DFT results

| Compound | System | Functional | Remark | Energy with respect to 0.5 rock-salt MgO + 0.5 wurtzite ZnO [meV per formula unit] |
|---|---|---|---|---|
| MgO/ZnO superlattice (rock salt, (001) orientation) | alternating 2 and 2 cation planes, zero stress | HSE06 on r2SCAN+rVV10 geometries | not checked against measurements | 132.8 |